First-principles data

* orthorhombic ruthenium diboride, +2% strain applied along the [001] axis: r2SCAN longest distance from Ru to its first shell of neighbours 2.317 Å, mean transverse strain -0.376 %
* CaZn3O4 (space group I-42m), +1% uniaxial strain along [100]: PBEsol theoretical band gap 1.4 eV
* Hf2S3Te (space group P3m1): r2SCAN+rVV10 (remark: doubtful: it includes the strain energy of another functional's geometry) formation energy -1.4 eV/atom
* antiferrodistortive strontium titanium oxide, (001) plane strained biaxially by -2%: MACE-MPA-0+D3(BJ) (machine-learned potential) energy relative to the unstrained cell 9.612 meV/atom, mean in-plane stress, positive in tension -6.530 GPa